Calculated properties

monoclinic HfO2 in P2_1/c, complex of N on the O site and N on the O site (NO–NO), charge -1, spin 1/2, on the O site with 4 Hf at a mean 2.20 Å and the O site with 4 Hf at a mean 2.20 Å, about Ci symmetry, nucleus: Hf with 6 O at 2.06 to 2.27 Å and 1 N at 2.23 Å, 2.23 Å from the atom with the most spin, mean of 2 alike by PBEsol on HSE06 geometries (remark: this charge is never the stable one) → net spin on the atom (in its Voronoi cell) 0.012 electrons
H2 adsorbed on Rh(111) precovered with 7.0 Cl per nm², 1.01 nm² cell by optB88-vdW//rev-vdW-DF2 (remark: the same calculation in rev-vdW-DF2 missed its lab check on clean surfaces) → adsorption energy (negative if bound) -0.05 eV
GaAs, Mn on the Ga site (MnGa), charge -1, 5 unpaired electrons by HSE06 → distance from Mn to As (the 4 nearest As) 2.51 Å, stretching force constant between Mn and As (the 4 nearest As) 5.7 eV/Å²
hexagonal wurtzite AlN, (0001) film at +3% biaxial strain, uniform polarization reversal through the layered hexagonal structure by r2SCAN (remark: the same calculation in r2SCAN+rVV10 missed its lab check; real films switch at far lower fields) → intrinsic coercive field from the path's steepest slope (forward) 25.5 MV/cm, intrinsic coercive field from the path's steepest slope (backward) 25.6 MV/cm
Ti substituting for Si at the coincidence interface of C54 TiSi2(001) with Si-terminated 3C-SiC(111), substituting on the most compressed Si site, one antisite atom per 0.59 nm², matched at 3:7 surface cells, rotated by 10.7°, SiC strained by 1.6% and 1%, with a the shortest axis and c the longest by r2SCAN (remark: not checked against measurements; an idealized interface, with no sites tried inside the SiC) → segregation energy from a substitutional site in bulk TiSi2 (negative if bound) -1.70 eV
Sc-substituted wurtzite GaN (25% cation-site substitution), (0001) film at +3% biaxial strain, one quasi-random Ga36Sc12N48 cell by r2SCAN (remark: not checked against measurements) → longitudinal sound speed along c at open circuit 6.98 km/s
bare rutile SnO2(110), ordered monolayer of the phosphonic acid C18H39O3P (R-PO(OH)2 → RPO3H* + H*, R = octadecyl, H* on a surface anion), 3.11 molecules per nm², 2 per cell by rev-vdW-DF2 (remark: sensitive to the slab's thickness; a proton has passed between the heads, so the equation gives their average form) → number of gauche bonds in the tails 0 per cell, mean number of bonds to the surface 1.5 per molecule, mean bond length from the molecule's O to the surface's Sn 2.10 Å
Ru in P6_3/mmc, substrate-free layer, 0.64 nm thick, parallel to the (0001) plane, 3 atomic layers, 300 K, current along [11-20] by r2SCAN (remark: not checked against measurements) → ballistic conductance per width (Fermi level shifted by -0.2 eV) 11.4 G₀/nm, ballistic conductance per width (Fermi level shifted by -0.1 eV) 12.4 G₀/nm, ballistic conductance per width (Fermi level shifted by +0.1 eV) 13.6 G₀/nm, ballistic conductance per width (Fermi level shifted by +0.2 eV) 14.1 G₀/nm
a-InGaZnO (In:Ga:Zn = 2:3:1), Ga atom (neighbours O at 1.80, 1.85, 1.90 and 1.92 Å; nearest metal Ga at 2.65 Å; 1.84 Å from the defect) at an O vacancy (charge +1; the missing O was bonded to 2 Ga and 1 Zn; nearest metals Ga at 1.8 Å, Zn at 2.1 Å, Ga at 2.2 Å, Zn at 2.8 Å and Ga at 3.2 Å) by r2SCAN (remark: not checked against measurements; a learned potential made the glass; it may ionize in a larger cell; this method's Ga and In couplings were 30 to 70% too small in two measured radicals; the isotropic part lacks core polarization; this form is never the stable one in HSE06) → isotropic ⁶⁹Ga hyperfine coupling 82.5 MHz, principal ⁶⁹Ga hyperfine value (smallest in size) 78.2 MHz, principal ⁶⁹Ga hyperfine value (middle in size) 79.2 MHz, principal ⁶⁹Ga hyperfine value (largest in size) 90.1 MHz
amorphous indium-zinc oxide (1:2 In:Zn), O atom (neighbours In at 2.07 Å (which has 5 O), In at 2.16 Å (6 O), In at 2.19 Å (5 O), In at 2.24 Å (5 O); 2.63 Å from the defect) at interstitial H (charge -1; as H on metal; nearest metals In at 1.9 Å, In at 1.9 Å, In at 3.1 Å, Zn at 3.1 Å and Zn at 3.2 Å) by HSE06 ΔSCF on r2SCAN geometries (remark: not checked against measurements; a learned potential made the glass; usually not the lowest form at this charge; without the cell's charged background, about 0.2 eV higher per unit of positive charge) → core-level O 1s binding-energy shift (relative to its element's mean in the defect-free film) 0.02 eV
freestanding ZrO2 membrane with (111) faces and 5 cation layers, derived from the polar oIII polymorph (Pca2_1), polar axis c, with 1 × (O replaced by N on the positive face and H⁺ added on the negative face) per 46 Å² cell by r2SCAN+rVV10 (remark: not checked against measurements; sensitive to the arrangement of H; the k-mesh can miss a band edge) → ionisation energy (polarization's positive face) 6.68 eV, ionisation energy (polarization's negative face) 6.27 eV, electron affinity (polarization's positive face) 2.51 eV, electron affinity (polarization's negative face) 2.10 eV, calculated band gap (counting any surface states) 4.17 eV
Si(100) (2×1) reconstructed surface with every dimer atom capped by one Cl, reaction MoO2Cl2 → MoOCl* + O* + Cl* (in which further bonds part too, opening one of the surface's Si-Si bonds, with one of its O inserted into a bond of the surface), 1.18 nm² cell, gas at 10 Pa by transition-state theory on HSE06-D3(BJ)//r2SCAN+rVV10 (remark: r2SCAN+rVV10 missed its lab check on sticking probabilities; a lower path may exist; a structure isn't fully relaxed; its electronic state is in doubt; other bonds change too; the product can fall back, so it assumes a further step that takes 1 s; the saddle may be that of another motion; with estimated vibrations) → log10 of the net rate per site in s⁻¹, ignoring competing reactions (150 °C) -21.3, log10 of the net rate per site in s⁻¹, ignoring competing reactions (250 °C) -19.9, log10 of the net rate per site in s⁻¹, ignoring competing reactions (350 °C) -19.0, log10 of the net rate per site in s⁻¹, ignoring competing reactions (450 °C) -18.3